Compound & Space group & Functional & Result \\
\hline
Rb2UNbO6 & Fm-3m & HSE06 & calculated direct gap E$_{g}$^dir 3.58 eV \\
Eu$_{3}$Ni$_{6}$Si$_{2}$ & Im-3m, cubic & r2SCAN & K$_{0}$ 97 GPa \\